Simulation summary

DFT (r2SCAN) gives O12 P3 Sn4 (#161) a first-neighbor distance r(P–O) of 1.53 Å and a first-neighbor distance r(Sn–O) of 2.05 Å.

DFT (r2SCAN) gives In2 Mg3 Sc4 (#164) a NN Mg–Mg separation of 2.90 Å, a first-neighbor distance r(Sc–In) of 2.95 Å and a first-neighbor distance r(Sc–Mg) of 3.13 Å.

r2SCAN+rVV10 predicts that Ba2BiPaS6 (C2/m) has a first-neighbor distance r(Pa–S) of 2.62 Å, a first-neighbor distance r(Bi–S) of 2.75 Å and a first-neighbor distance r(Ba–S) of 3.12 Å.

DFT (r2SCAN) gives Ca2 Ce1 O4 (#55) a first-neighbor distance r(Ce–O) of 2.20 Å and a first-neighbor distance r(Ca–O) of 2.31 Å.

DFT (r2SCAN) predicts that Co3 Fe1 Mo2 (#194) has a NN Co–Co separation of 2.32 Å, a first-neighbor distance r(Fe–Co) of 2.36 Å and a first-neighbor distance r(Mo–Co) of 2.68 Å.

DFT (r2SCAN) predicts that Ag1 Al6 Ga1 (#123) has a NN Al–Al separation of 2.70 Å and a first-neighbor distance r(Ag–Ga) of 2.73 Å.

DFT (r2SCAN) predicts that Ge1 Ir1 La1 Si2 (#107) has a first-neighbor distance r(Ir–Si) of 2.38 Å, a first-neighbor distance r(Ir–Ge) of 2.47 Å and a first-neighbor distance r(La–Ge) of 3.17 Å.

DFT (r2SCAN) gives Cd1 Ir2 S4 (#227) a first-neighbor distance r(Ir–S) of 2.38 Å and a first-neighbor distance r(Cd–S) of 2.54 Å.

DFT (r2SCAN) predicts that GdNi4P2 (P42/mnm) has a first-neighbor distance r(Ni–P) of 2.30 Å and a first-neighbor distance r(Gd–P) of 2.80 Å.

DFT (r2SCAN) predicts that Ba1 Mg1 Si2 (#62) has a NN Si–Si separation of 2.36 Å, a first-neighbor distance r(Mg–Si) of 2.76 Å and a first-neighbor distance r(Ba–Si) of 3.25 Å.

DFT (r2SCAN) predicts that Cd2 Cl7 Na3 (#36) has a first-neighbor distance r(Cd–Cl) of 2.57 Å and a first-neighbor distance r(Na–Cl) of 2.73 Å.

r2SCAN+rVV10 gives ordered Rb0.4Li0.6I (#12) a first-neighbor distance r(Li–I) of 2.72 Å and a first-neighbor distance r(Rb–I) of 3.65 Å.

DFT (r2SCAN) predicts that Ag6 Au5 Pt1 (#12) has a NN Ag–Ag separation of 2.85 Å, a first-neighbor distance r(Pt–Au) of 2.86 Å and a NN Au–Au separation of 2.87 Å.

r2SCAN+rVV10 predicts that Ni2 Te3 Zr1 (#11) has a first-neighbor distance r(Ni–Te) of 2.51 Å and a first-neighbor distance r(Ni–Zr) of 2.72 Å.

DFT (r2SCAN) gives TlP4N7 (Pmn21) a first-neighbor distance r(P–N) of 1.58 Å and a first-neighbor distance r(Tl–N) of 2.86 Å.

DFT (r2SCAN) predicts that Au6 Cr1 Pd2 (#12) has a first-neighbor distance r(Cr–Au) of 2.80 Å, a first-neighbor distance r(Pd–Au) of 2.82 Å and a NN Au–Au separation of 2.84 Å.

DFT (r2SCAN) gives Ag4 Au2 Pd1 (#65) a NN Au–Au separation of 2.77 Å, a NN Ag–Ag separation of 2.83 Å, a first-neighbor distance r(Pd–Ag) of 2.84 Å and a first-neighbor distance r(Ag–Au) of 2.85 Å.

DFT (r2SCAN) gives Ca2 Pd3 Sc1 (#123) a first-neighbor distance r(Sc–Pd) of 2.82 Å and a first-neighbor distance r(Ca–Pd) of 3.00 Å.

r2SCAN+rVV10 gives ZrAs2Te (Pm) a NN As–As separation of 2.48 Å, a first-neighbor distance r(Zr–As) of 2.76 Å and a first-neighbor distance r(Zr–Te) of 2.96 Å.

DFT (r2SCAN) predicts that MgAg6Sb (P4/mmm) has a NN Ag–Ag separation of 2.86 Å, a first-neighbor distance r(Mg–Ag) of 2.93 Å and a first-neighbor distance r(Ag–Sb) of 2.95 Å.

r2SCAN+rVV10 gives Cd1 Pu1 Se4 Tl2 (#10) a first-neighbor distance r(Pu–Se) of 2.81 Å, a first-neighbor distance r(Cd–Se) of 2.85 Å and a first-neighbor distance r(Tl–Se) of 3.21 Å.

DFT (r2SCAN) gives Cu1 Ga2 Ni3 (#164) a first-neighbor distance r(Ni–Ga) of 2.41 Å and a first-neighbor distance r(Ni–Cu) of 2.44 Å.

DFT (r2SCAN) gives As1 Li2 N1 Pu1 (#140) a first-neighbor distance r(Li–N) of 2.20 Å, a first-neighbor distance r(Pu–N) of 2.20 Å and a first-neighbor distance r(Li–As) of 2.65 Å.

r2SCAN+rVV10 predicts that K4 Np3 S8 Y1 (#166) has a first-neighbor distance r(Y–S) of 2.77 Å, a first-neighbor distance r(Np–S) of 2.81 Å and a first-neighbor distance r(K–S) of 3.18 Å.

DFT (r2SCAN) gives Ga1 Ru5 Y6 (#71) a first-neighbor distance r(Y–Ru) of 2.92 Å and a first-neighbor distance r(Y–Ga) of 3.01 Å.

r2SCAN+rVV10 gives As2 Se4 Sr1 (#1) a first-neighbor distance r(As–Se) of 2.31 Å and a first-neighbor distance r(Sr–Se) of 3.04 Å.

r2SCAN+U predicts that Na2 Ni1 O6 Te1 (#163) has a first-neighbor distance r(Ni–O) of 1.88 Å, a first-neighbor distance r(Te–O) of 1.94 Å and a first-neighbor distance r(Na–O) of 2.27 Å.

r2SCAN+U+rVV10 gives Br8 K2 Tl1 W1 (#2) a first-neighbor distance r(W–Br) of 2.53 Å, a first-neighbor distance r(Tl–Br) of 2.86 Å and a first-neighbor distance r(K–Br) of 3.18 Å.

DFT (r2SCAN) predicts that Ca2 F8 Mg1 Sr1 (#10) has a first-neighbor distance r(Mg–F) of 2.08 Å, a first-neighbor distance r(Ca–F) of 2.29 Å and a first-neighbor distance r(Sr–F) of 2.39 Å.

DFT (r2SCAN) gives C1 Pt1 V3 (#74) a first-neighbor distance r(V–C) of 1.98 Å and a first-neighbor distance r(V–Pt) of 2.79 Å.

r2SCAN+rVV10 predicts that Pd3 Se12 Ta4 (#12) has a first-neighbor distance r(Pd–Se) of 2.44 Å and a first-neighbor distance r(Ta–Se) of 2.51 Å.

DFT (r2SCAN) gives Eu1 H2 O7 P2 (#15) a first-neighbor distance r(H–O) of 1.02 Å, a first-neighbor distance r(P–O) of 1.48 Å and a first-neighbor distance r(Eu–O) of 2.41 Å.